Calculated properties

1. a-Ga-Zn-O (cation ratio Ga:Zn = 2:1), O atom (neighbours Ga at 1.86 Å (which has 5 O), Ga at 1.87 Å (5 O), Zn at 1.93 Å (4 O); 3.87 Å from the defect) at an O vacancy holding one H (charge +1; as H on metal; the missing O was bonded to 3 Ga; nearest metals Ga at 1.6 Å, Ga at 2.2 Å, Ga at 2.7 Å, Zn at 3.2 Å and Ga at 3.5 Å): r2SCAN (remark: such values missed their lab check; a learned potential made the glass) nuclear quadrupole coupling constant C_Q of ¹⁷O 4.66 MHz, EFG asymmetry parameter η 0.39
2. gaseous ZnCl(acac), name: (acetylacetonato)chlorozinc: binary-encounter-Bethe (BEB) theory on G0W0 levels//ωB97X-D3(BJ) (remark: not checked against measurements) ionization rate constant K_iz for Maxwellian electrons at T_e = 2 eV 4.2e-16 m³/s, ionization rate constant K_iz for Maxwellian electrons at T_e = 3 eV 3.5e-15 m³/s, ionization rate constant K_iz for Maxwellian electrons at T_e = 5 eV 2.4e-14 m³/s, ionization rate constant K_iz for Maxwellian electrons at T_e = 10 eV 1.3e-13 m³/s
3. amorphous In-Ga-Zn oxide (In:Ga:Zn = 4:2:3), H atom (neighbours Ga at 1.57 Å (which has 3 O), Zn at 2.13 Å (3 O); nearest O at 2.52 and 2.53 Å) at an O vacancy with one H 2.7 Å away (charge -1; as H on metal; the missing O was bonded to 1 In, 1 Ga and 1 Zn; the metals nearest to the vacant site are Zn at 1.8 Å, In at 1.8 Å, In at 2.8 Å, In at 2.9 Å and Ga at 3.1 Å): LAK on r2SCAN geometries (remark: such values missed their lab check, which had only other elements; a learned potential made the glass; metals trap two of the electrons, and in HSE06 such forms are almost never as stable as charge +1) ²H quadrupolar coupling constant (C_Q) 0.076 MHz, EFG asymmetry parameter η 0.11
4. Rh(cod)(a) → Rh(cyclo[CCH2CH2CHCHCH2CH2CH])(a) + H(a) on the Rh(100) facet, cod: 1,5-cyclooctadiene: harmonic transition-state theory on rev-vdW-DF2 (remark: this method missed its lab check on barriers) log10 of the rate constant of the forward reaction in s⁻¹ at 200 °C 10.0, log10 of the rate constant of the forward reaction in s⁻¹ at 300 °C 10.3, log10 of the rate constant of the forward reaction in s⁻¹ at 400 °C 10.5, log10 of the site-normalized backward rate constant in s⁻¹ at unit coverages, 300 °C 7.6
5. 4H-silicon carbide, niobium substitutional on silicon (Nb(Si)), 4H polytype, charge -1, spin 1, on the quasi-cubic site of Si, about C3v symmetry, nucleus: Si with 4 C at 1.88 to 1.90 Å, 4.52 Å from the atom with the most spin, mean of 3 alike: r2SCAN on HSE06 geometries net spin within the atom's Voronoi cell 0.002 electrons
6. gas-phase DEA channel Zn(SiCl3)Cl + e⁻ → ZnCl⁻ + SiCl3: CCSD(T)//ωB97X-D3(BJ) (remark: not checked against measurements) thermodynamic energy threshold E_thr at 0 K 1.02 eV
7. rearranged form of bare β-Si3N4(0001), one impact of a neutral 5 eV O atom, incident along the normal, on a line that passes 1.78 Å from N 0.8 Å below the top and 0.46 Å from Si 1.9 Å below the top, slab at 0 K: r2SCAN molecular dynamics (remark: one trajectory, not a mean) largest depth attained by O along the inward normal from the uppermost host atom (negative above it) 0.61 angstrom, projectile–N distance of closest approach 1.37 angstrom, projectile–Si distance of closest approach 1.33 angstrom
8. ALD surface step Mo(CH2CHCHCH2)3* + O* → Mo(CH2CHCHCH2)2* + CH2CHCH(CH2)O* on Mo(110) with 9.1 nm⁻² of preadsorbed O, surface cell area 1.75 nm²: optB88-vdW//rev-vdW-DF2 (remark: the same calculation in rev-vdW-DF2 missed its lab check on clean surfaces' barriers; the barrier may be too high, as the path starts above the reactants' lowest state; the layer rearranges into a higher form than its reference, and a lower one may exist; only an estimate, as no saddle converged) E_TS − E_IS, with the reactants adsorbed separately as the initial state 3.35 eV
9. a-In-Zn-O (cation ratio In:Zn = 2:1), O atom (bonded to 3 In; 1.84 Å from the defect) at an O vacancy holding two H (charge +2; as one H on metal and a hydroxyl; the missing O was bonded to 4 In; nearest metals In at 2.1 Å, In at 2.3 Å, In at 2.3 Å, In at 2.7 Å and Zn at 3.7 Å): r2SCAN (remark: not checked against measurements; a learned potential made the glass; without the cell's charged background, about 0.2 eV higher per unit of positive charge; with the core hole its sign may differ) O 1s XPS binding energy shift (initial-state approximation) referenced to the mean of all O sites in the defect-free film 0.55 eV, initial-state O 1s core-level shift (CLS) from the same atom's binding energy in the pristine structure 0.37 eV
10. bixbyite scandium oxide, hydrogen in an interstitial position (H(i)), N↑ − N↓ equivalent to 1 μB at q = 0 and 0 μB at q = -1: DD-r2SCAN (remark: one charge is never the lowest (negative U); such values missed their lab check) emission linewidth at 0 K for electron capture by the 0 charge state 0.70 eV, full width at half maximum of the emission band at 0 K for hole capture at charge -1 0.63 eV
11. an adlayer of hfac on Al/Cu-terminated η2-CuAl(001) (axes b < c < a), 1.48 nm² cell, hfac: hexafluoroacetylacetonate: optB88-vdW//rev-vdW-DF2 (remark: not checked against measurements) ΔE_f per adsorbate at θ = 2.7 nm⁻² (ref. H2O(g), CH4(g), HF(g), H2(g)) 6.65 eV
12. a-Ga-Zn-O (cation ratio Ga:Zn = 1:1), O atom (bonded to 2 Ga and 1 Zn; 3.31 Å from the defect) at interstitial H (charge -1; as a hydroxyl; nearest metals Zn at 2.4 Å, Zn at 2.5 Å, Ga at 2.6 Å, Ga at 2.8 Å and Zn at 3.0 Å): r2SCAN (remark: such values missed their lab check; a learned potential made the glass; metals trap two of the electrons; includes a lasting rearrangement of the glass) nuclear quadrupole coupling constant C_Q of ¹⁷O 4.77 MHz, EFG asymmetry parameter η 0.60
13. hydroxyl-covered hexagonal La2O3(0001) bearing 10.0 OH groups per square nanometer, C atom (in C6H17HfN2O; bonded to 2 H, N and C; one of 2 alike) of the adsorbed product of the step O-Hf(NEtMe)3* + H2O → O-Hf(NEtMe)2(OH)* + HNEtMe (earlier: Hf(NEtMe)4 binds at O-H and loses NEtMe as HNEtMe), at a coverage of 0.83/nm²: r2SCAN on r2SCAN+rVV10 geometries (remark: one of several forms of this termination; the surface is metastable, as it has a lower form; the product may have lower forms) ground-state QTAIM charge of C 0.43 e
14. SiO2 on the polar faces of GaN, O atom (bonded to 1 Si at 1.65 Å and 2 Ga at 1.98 to 2.00 Å; 3.0 Å from the defect's centre; 0.6 Å into the amorphous SiO2 from the interface at the Ga face (0001) of GaN) at an N vacancy with added O (charge +1; 1.3 Å into the GaN from the interface at the Ga face (0001) of GaN) in a stack: PBEsol ΔSCF on HSE06 geometries (remark: atoms' shifts narrowly missed their lab check; one small model of the interface) O 1s core-level shift with respect to the mean binding energy in the interior of a-SiO2 without the defect 0.00 eV, initial-state component of the O 1s binding-energy shift, referenced to the average peak position inside the pristine a-SiO2 1.32 eV, ΔBE(O 1s), final-state component, w.r.t. avg. BE inside defect-free a-SiO2 -1.32 eV
15. (2×1)-reconstructed Ge(100) carrying one H on every dimer atom and 1.6 adsorbed HCl/nm², reaction HCl(g) → HCl(surface, split or whole), 1.28 nm² surface cell: RPBE//r2SCAN+rVV10 (remark: r2SCAN+rVV10 missed its lab check on metals; a rebuilt layer, which a real surface needn't reach) mean energy of reaction for building up this coverage from zero -0.26 eV, mean ΔE_rxn from 0.8 nm⁻² up to this coverage -0.30 eV
16. gas-phase dissociation NMe2⁺ (rearranged) → MeN=CH2 + H⁺, parent molecule: dimethylaminyl radical: ωB97M-V//ωB97X-D3(BJ) (remark: not checked against measurements) energy of dissociation at 0 K 9.15 eV
17. a free-standing (100) film of 6 cation layers cut from antipolar orthorhombic (Pbca) Hf0.5Zr0.5O2, indexed on a 10.0 × 5.2 × 5.1 Å cell, Hf and Zr in alternate planes, with 2 HF taken up on each face per 27 Å² cell: r2SCAN+rVV10 (remark: not checked against measurements) mean effective coordination number CN_eff for cation plane 1 from the top surface and its counterpart from the bottom surface 6.6, mean effective coordination number CN_eff for cation plane 2 from the top surface and its counterpart from the bottom surface 6.9, mean effective coordination number CN_eff for cation plane 3 from the top surface and its counterpart from the bottom surface 6.9
18. wurtzite aluminum nitride, antimony substitutional on nitrogen (Sb(N)), N↑ − N↓ equivalent to 2 μB at q = +2 and 1 μB at q = +1: r2SCAN (remark: the spin is unsure) ΔQ (+2/+1) 1.27 amu^½ Å, largest atomic displacement between the +2 and +1 charge states 0.08 angstrom
19. orthorhombic perovskite lead zirconate (Pbam, #55), cobalt in an interstitial position (Co(i)): r2SCAN (remark: this charge state isn't settled) QTAIM charge of the Co atom with the defect in the +4 charge state 1.25 e
20. Q³ α-cristobalite SiO2(101) surface (4.9 SiOH nm⁻²), band of the bend of OH bonded to Hf and Si (the lower in wavenumber of 2 such; one mode per cell) at the reacting site before the step Hf-O-H* + SiH(NMe2)3 → Hf-O-SiH(NMe2)2* + HNMe2 (earlier: HfCl4 binds at O-H and loses Cl as HCl, then H2O replaces the grafted group's Cl with OH, releasing HCl (three times)), cell area 1.6 nm²: rev-vdW-DF2 (remark: not checked against measurements; less sure, as it couples to atoms that were held) I_IR per cell (E ⊥ surface) 27 km/mol
21. cubic iron monoaluminide (Pm-3m, #221), pure shear stress on the (112) plane in the [-1-11] direction: r2SCAN (remark: a lower, probably false magnetic state was set aside; run without spin, though a magnetic state lies lower at the highest stress) frequency of the softest non-translational phonon mode in a small supercell under 7% shear strain (negative values denote imaginary modes) 1.19 THz
22. Si0.5Ge0.5(100)-2×1 passivated with one hydrogen atom per dimer atom, recoil ejection of Ge from the surface, kick along the outward normal to Ge, 3 Ge-Ge and 1 Ge-Si bonds to the surface, 2.66 Å below the highest atom, 1.22 nm² cell at 0 K, one trajectory at 11.21 eV recoil: r2SCAN molecular dynamics sphere-integrated magnetic moment on the Ge after 87.49 fs 0.00 μB, sphere-integrated magnetic moment on the Ge after 102.89 fs 0.00 μB, sphere-integrated magnetic moment on the Ge after 124.89 fs 0.53 μB, sphere-integrated magnetic moment on the Ge after 149.09 fs 0.60 μB, sphere-integrated magnetic moment on the Ge after 177.69 fs 0.68 μB, sphere-integrated magnetic moment on the Ge after 217.29 fs 0.74 μB
23. amorphous mixed oxide of indium, gallium and zinc in the atomic proportions 5:1:6, O atom (of a hydroxyl; neighbours In at 2.23 Å (which has 6 O), In at 2.30 Å (6 O), In at 2.48 Å (6 O); H at 0.974 Å; 0.97 Å from the defect) at interstitial H (charge +1; as a hydroxyl; nearest metals In at 2.6 Å, Zn at 2.7 Å, In at 2.8 Å, In at 2.8 Å and Ga at 2.9 Å), broadening of 1 eV, energy axis shifted so the ZnO peak matches experiment: r2SCAN with half a core hole (remark: not checked against measurements; a learned potential made the glass) O K-edge absorption cross section at the 1st of 3 peaks 0.91 Mb, O K-edge XANES peak height (absolute cross section, 2nd of 3 peaks) 0.88 Mb, O K-edge XANES intensity at the top of peak 3 of 3 (as a cross section) 1.33 Mb
24. amorphous In-Ga-Zn oxide (In:Ga:Zn = 2:3:1), 12 O atoms (those within 4 Å of the defect) at an O vacancy holding one H (charge +1; as H on metal; the missing O was bonded to 2 In and 2 Ga; nearest metals Ga at 1.9 Å, Ga at 2.2 Å, In at 2.4 Å, In at 2.4 Å and Zn at 3.5 Å): r2SCAN (remark: not checked against measurements; a learned potential made the glass; without the cell's charged background, about 0.2 eV higher per unit of positive charge) mean O 1s binding energy shift in the initial-state approximation, relative to the same atoms without the defect 0.22 eV
25. triclinic Ge4SeS3 (P-1, #2), aluminum in an interstitial position (Al(i)), alloy with an ordered atomic arrangement: DD-RSH-CAM (remark: a lower state may be missing; this method missed its lab check) (+3/+1) thermodynamic transition level above the valence band edge 0.52 eV, (+3/+1) thermodynamic transition level below the conduction band edge 1.05 eV
26. OH-terminated amorphous HfO2 (6.7 OH nm⁻²), surface O atom (bonded to H and Hf, and to Si of the adsorbate; 0.1 Å below the adsorbate-free surface's top heavy atom; one of 2 alike) beside intact adsorbed SiBr4, at a coverage of 0.84/nm²: HSE06 ΔSCF on r2SCAN+rVV10 geometries (remark: its lab check passed, but had no case like this; one small patch, and a learned potential made the glass; at best metastable, as a reacted form is lower) O 1s binding energy (referenced to the vacuum level of the adsorbate-free surface, calibrated to one measured line) 537.00 eV, O 1s relative binding energy (substrate line set to zero) 2.65 eV
27. bare α-Al2O3(0001), ordered monolayer of the carboxylic acid C5H10O2 (R-COOH → RCOO* + H*, R = butyl, H* on a surface anion), 3.41 molecules per nm², 2 per cell: BEEF-vdW on rev-vdW-DF2 geometries (remark: this kind of calculation missed its lab check; such changes were mostly too negative) Φ_coated − Φ_uncoated (step in E_vac at zero band bending) -0.64 eV
28. B on Si's site with added H near the interface of pseudomorphic Si0.75Ge0.25 on Si(001), 3.4 Å from interface 1 on the Si0.75Ge0.25 side: r2SCAN (remark: one site in one model; one charge is only metastable; the passivant doesn't stay bonded at the defect; the same calculation in HSE06 missed its lab check) defect transition level (0/-2) above E_V of Si0.75Ge0.25 0.76 eV
29. a-In-Ga-O (cation ratio In:Ga = 2:1), O atom (bonded to 1 In and 2 Ga at 1.91 to 2.10 Å), melt-quench model no. 4, without defects: r2SCAN (remark: such values missed their lab check; a learned potential made the glass) nuclear quadrupole coupling constant C_Q of ¹⁷O 4.38 MHz, EFG asymmetry parameter η 0.50
30. organosilica glass (SiCOH) with equimolar CH3 and Si (model composition Si22C22O33H66), reaction Si-O + H2S → Si-SH + H-O of one molecule with one Si-O bond, single typical site: bond length 1.61 Å, Si under attack with 3 O and 1 C neighbors, departing O with 2 Si neighbors and a bond angle of 149°: rev-vdW-DF2 on r2SCAN+rVV10 geometries (remark: barely checked against measurements; the glass is a bond-switching model; probably about 0.2 eV too low, to judge by coupled cluster on molecules; a higher saddle may lie on the way) transition state energy E_TS (referenced to the free gas and pristine glass) 1.71 eV, E_TS − E(lowest state of the molecule beside the bond) 2.14 eV
31. gaseous Ni(thd)2(phen), from the crystal with space group P-1, 2 formula units per primitive cell, an ordered model of a disordered crystal: rev-vdW-DF2 dipole moment 5.93 D, d_avg(Ni–O) 2.012 angstrom, d_avg(Ni–N) 2.047 angstrom
32. biaxially strained (+3.0%) clean Si(001)-(2×1), neutral N atom on Si's site, 2.51 nm² surface cell: RPBE//r2SCAN+rVV10 (remark: r2SCAN+rVV10 missed its lab check; a bare dimer is flat rather than buckled in some state; includes a rearrangement of the surface; its electronic state is in doubt; on this stretched face a flat dimer may be lower) E(layer 3, between dimer rows) − E(layer 9) -0.10 eV